First-principles data

At the r²SCAN+rVV10 level, ThPbF6 (C2) shows an energy change on hydrolysis to give HF of 1.12 eV per H₂O.